With SevenNet-0 (machine-learned potential), we obtain for the (100) surface of CeS2 (P4/nmm) (8.0 Å film) a surface energy γ of 0.15 J/m².

With r2SCAN+rVV10, we obtain for ScGe2Sb3Te8 (Cm) a calculated energy band gap of 0.00 eV.

Calculations on Ca6AuZn5 (Cmmm) with BEEF-vdW yield a calculated energy band gap of 0.00 eV.

With PBEsol, we obtain for Ba substituting for K in K2LiScCl6 (I4/m) (1 in 10) a total spin moment m_s of the cell of 1 μB and a largest local magnetic moment (spin contribution) of 0.152 μB.

With HISS, we obtain for AuAg2In (I-4m2) an electronic DOS in a window of about ±0.2 eV centered on the Fermi energy of 0.230 states/eV per atom and an average band velocity magnitude at E_F of 15.94 10⁵ m/s.

Calculations on the neutral point defect V_O (site 2 of 5) in Sn3GeO5 (P21) (36-atom cell) with r2SCAN+D3(BJ) yield a calculated largest energy gap near the Fermi level of 1.530 eV and a calculated energy gap between occupied and unoccupied states of 1.530 eV.

With HISS, we obtain for Ta3NbCr3 (P-6m2) a mean atomic volume of 15.2 Å3/atom.

With PBEsol, we obtain for Co2Al3 (I4/mmm) a lowest optical-branch frequency at the BZ center (negative for an imaginary mode) of 180.8 cm^-1.